polar orthorhombic (Pca21) HfO2 with Si on 6.25% of the cation sites, (111) film at -1% biaxial strain, one quasi-random Hf30Si2O64 cell, single domain, axis 1 the long one and 3 along the polarization as counted from fluorite
functional: PBEsol
remark: not checked against measurements
elastic constant C$_{11}$: 324 GPa
elastic constant C$_{22}$: 387 GPa
elastic constant C$_{33}$: 390 GPa
elastic constant C$_{23}$: 144 GPa
elastic constant C$_{13}$: 113 GPa
elastic constant C$_{12}$: 141 GPa

amorphous Ga$_2$O$_3$ (a-Ga$_2$O$_3$), O atom (bonded to 4 Ga; 3.07 Å from the defect) at interstitial H (charge +1; as a hydroxyl; nearest metals Ga at 2.5 Å, Ga at 2.6 Å, Ga at 2.9 Å, Ga at 3.0 Å and Ga at 3.3 Å)
functional: LAK on r²SCAN geometries
remark: such values missed their lab check; a learned potential made the glass
¹⁷O quadrupole coupling C_Q (eQV_zz/h): 3.49 MHz

amorphous Si$_3$N$_4$, surface groups: 4.3 NH$_2$/nm² + 4.3 NH/nm², HfCl4 adsorbed on a full inhibitor layer of pivalic acid (bound by tBuCOOH + NH2* → C5H9O2* + NH3; 3.4 per nm²), less one molecule per cell,, 1.16 nm² cell
functional: rev-vdW-DF2//r²SCAN+rVV10
remark: not checked against measurements; one patch of a glass that a learned potential made; the slab has a lower form
molecular adsorption energy, E(surface + molecule) − E(surface) − E(molecule): -1.03 eV

polar orthorhombic (space group No. 29) ZrO$_2$ with Ca on 3.12% of cation sites, compensating V_O on 1.56% and uncompensated V_O on 1.56% of O sites, stress-free, one quasi-random Zr31CaO62 cell, uniform polarization reversal with oxygen crossing the cation planes, through Pbcm
functional: HSE06 on r²SCAN+rVV10 geometries
remark: not checked against measurements
polarisation switching barrier: 162.0 meV per formula unit

HfF$_4$ surface with (100) orientation, reaction Hf(NH3)2* + 4 F* → Hf vacancy + HfF4(NH3)2(g) at a top Hf atom (originally bonded to 6 F), 1.52 nm² cell
functional: ωB97M-V//r²SCAN+rVV10
remark: not checked against measurements
etch product desorption energy: 4.55 eV

free-standing HfO$_2$ slab (parent phase: polar orthorhombic Pca21, orientation: (111), cation layers: 5), polar axis c, at +3% biaxial strain, with 1 × (OH⁻ added on the positive face and H⁺ added on the negative face) per 48 Å² cell
functional: r²SCAN+rVV10
remark: the same calculation in HSE06 missed its lab check; sensitive to the arrangement of H; the k-mesh can miss a band edge
ionisation energy I from bulk E$_v$ at the surface with positive bound charge: 7.11 eV
depth of the bulk valence band maximum below the vacuum level of the negative polar face: 6.23 eV

low-density non-crystalline InGaZnO$_4$ (mass density 4.75 g/cm³), Ga atom (bonded to 4 O; 3.86 Å from the defect) at an O vacancy (charge +2; the missing O was bonded to 2 In and 1 Zn; nearest metals Zn at 2.4 Å, Zn at 2.8 Å, In at 2.9 Å, Ga at 3.9 Å and Zn at 4.0 Å)
functional: r2SCAN
remark: such values missed their lab check; a learned potential made the glass; includes a lasting rearrangement of the glass
⁷¹Ga quadrupolar coupling constant C_Q: 23.1 MHz
quadrupolar asymmetry parameter η$_Q$: 0.48

gas-phase reaction MoCl4 + SiH4 → MoHCl3 + SiH3Cl
functional: ωB97M(2)//PBE0-D3(BJ)
remark: not checked against measurements
enthalpy change of the reaction at 298 K: 25.4 kJ mol⁻¹

gas-phase dissociation TiCpBr → TiCp + Br
functional: ωB97M-V//ωB97X-D3(BJ)
remark: not checked against measurements; a ground state's spin is unsure
bond dissociation energy D_0: 4.85 eV

a-InGaZnO (In:Ga:Zn = 2:1:1), In atom (bonded to 5 O; 2.85 Å from the defect) at interstitial H (charge -1; as a hydroxyl; nearest metals Zn at 2.4 Å, Zn at 2.5 Å, In at 2.6 Å, In at 2.8 Å and In at 3.0 Å)
functional: r2SCAN
remark: such values missed their lab check, which had only other elements; a learned potential made the glass; metals trap two of the electrons, and in HSE06 such forms are almost never as stable as charge +1
¹¹⁵In NMR quadrupolar coupling parameter C_Q: 117 MHz
quadrupolar asymmetry parameter η$_Q$: 0.46

ordered Sc$_{0.125}$Al$_{0.875}$N (Cm), Ni atom occupying a Sc lattice site, an ordered alloy
functional: r2SCAN
number of unpaired spins in charge state +2: 1
number of unpaired spins in charge state +1: 2
number of unpaired spins in charge state 0: 3
number of unpaired spins in charge state -1: 2
number of unpaired spins in charge state -2: 1
Ni local moment for q = +2 (PAW sphere): 0.66 μ_B

HI* → H* + I* on N/Ti-terminated TiN(100)
functional: optB88-vdW//rev-vdW-DF2
remark: not checked against measurements
reaction energy for separately adsorbed reactants and products: -1.35 eV

CH$_2$CHCCH(a) → CH$_2$CHCC(a) + H(a) on the Al-terminated (110) face of Al$_3$Ta
functional: RPBE//rev-vdW-DF2
remark: not checked against measurements
reaction energy for separately adsorbed reactants and products: 0.38 eV

Mg_Si in an amorphous-SiO$_2$ stack between Ru(0001) electrodes carrying 1.1×10¹⁴ additional O per cm², 2.8 Å from the electrode's outer plane at interface 1, at a site bonded to 4 O, 10.5×10¹³ per cm²
functional: HSE06
remark: one site in one model; run without spin; a hybrid's energy for a metal is a doubtful reference; not checked against measurements
formation energy at the electrode's Fermi level (against hcp Mg and Si): 0.89 eV

gaseous Fe(CO)3, name: tricarbonyliron
functional: r²SCAN-D4//ωB97X-D3(BJ)
adiabatic ionization potential: 7.84 eV

2×1-reconstructed Si$_{0.5}$Ge$_{0.5}$(100) surface, one H per dimer atom, etch step (*Ge)2(*SiH)GeF + HF(g) + H2O(g) → (*Ge)(*SiH)GeF2 + *GeH + H2O(g) (HF breaking the Ge-Ge back bond, with H2O as the proton's relay), 1.22 nm² cell
functional: r²SCAN+rVV10
remark: one random arrangement of the alloy
interatomic Ge-F distance in the activated complex (bond made by the reaction): 1.81 angstrom
interatomic O-H distance in the activated complex (bond made by the reaction): 1.00 angstrom
interatomic Ge-H distance in the activated complex (bond made by the reaction): 1.83 angstrom
fluorine-hydrogen distance in the transition-state geometry, for the bond that breaks: 1.54 angstrom
oxygen-hydrogen distance in the transition-state geometry, for the bond that breaks: 1.22 angstrom
Ge-Ge interatomic distance at the saddle point, a bond the reaction breaks: 3.23 angstrom

amorphous SiO2 with 4.1 Si-CH3 per nm², B atom (in BF2; bonded to 2 F, and to C of the surface) of reacted BF3 (split into CH3BF2 (with CH3 from the slab, with no bond to the surface) and F (on Si)), coverage 0.69 per nm²
functional: PBEsol ΔSCF on r²SCAN+rVV10 geometries
remark: its lab check passed, but had no case like this; one small patch, and a learned potential made the glass; other products may be lower
B 1s core ionization energy (relative to the vacuum level of the surface with no adsorbate, calibrated using one experimental peak): 198.52 eV

free-standing (110)-cut membrane of rutile-structured TiO$_2$ (P42/mnm) comprising 4 cationic layers, 2×1 cell, with 2 × (O replaced by 2 F) on each face per 38 Å² cell
functional: r²SCAN+rVV10
remark: not checked against measurements
E$_{surf}$ (mean of both faces, relative to the crystal and free HF and H2O at 0 K): -0.38 J/m^2
energy of the exchange reaction between the bare film and HF, evolving H$_2$O, per O replaced by 2 F (negative if exothermic): -1.444 eV
unsigned vacuum potential jump ΔV$_{vac}$ between opposite faces: 0.00 eV
ΔIP vs. bare film (bulk VBM reference, mean of both surfaces): 1.37 eV

diamond cubic Si, substitutional B dopant adjacent to a substitutional Zn dopant, net spin 0 μB at charge -1 and 1 μB at charge -2
functional: HISS
remark: the pair isn't bound at some charges; other motions may carry the capture; such barriers missed their lab check, and real ones can be far lower
Marcus barrier height for hole trapping at the defect with charge -2: 0.45 eV

3C-SiC, N atom occupying a C lattice site adjacent to a C-site vacancy, in its lowest form at each charge
functional: r2SCAN
remark: not checked against measurements
minimum principal component of the elastic dipole tensor for q = 0 (positive = expansive): -25.6 eV
intermediate eigenvalue of the elastic dipole tensor in charge state 0 (positive for lattice expansion): -0.9 eV
largest principal value of the elastic dipole tensor in charge state 0 (positive for lattice expansion): 15.6 eV

Mo(C$_6$H$_6$)$_2$ (g) + 9 CH$_3$OH (g) = Mo (s) + 9 CO (g) + 12 CH$_4$ (g)
functional: ωB97M(2) with measured sublimation enthalpies
remark: the same calculation in ωB97M-V missed its lab check
reaction enthalpy ΔH at T = 298 K: -4.01 eV

carbon at the [1$\bar{1}$0] tilt Σ11 (113) symmetric coincidence-site-lattice grain boundary in FCC Rh, one solute atom per 0.84 nm²
functional: PBEsol
remark: the same calculation in r2SCAN missed its lab check
ΔE$_{seg}$ for the lowest-energy segregation site, bulk Rh interstitial reference (negative = attractive): -0.42 eV

gas-phase DEA reaction CH$_2$BrI + e⁻ → CHBrI + H⁻
functional: ωB97M-V//ωB97X-D3(BJ)
remark: not checked against measurements
0 K thermochemical threshold energy: 3.35 eV

rutile TiO$_2$ with 1 Ti replaced by Al and 1 interstitial hydrogen in a supercell of 8 formula units, lowest arrangement found, (101) film clamped to the lattice of SnO2, space group P1
functional: r²SCAN+rVV10
remark: not checked against measurements; for one orientation of the dopants
O-projected weight of the valence band edge: 0.96
Ti contribution to the conduction band minimum: 0.93
O contribution to the conduction band minimum: 0.06